## Ca5La2Ti8O24 [Pm], (101) surface
r2SCAN results
specific surface energy: 1.20 J m-2

## Rb2Na [P63/mmc], (10-10) surface, another cut
r²SCAN+rVV10 results
specific surface energy: 0.09 J m-2

## Dy2Ir3Ga9 [Cmcm], (010) surface
RPBE results
specific surface energy: 1.06 J m-2

## BeF4Sr [I4_1/a], (103) face
r2SCAN results
specific surface energy: 0.66 J m-2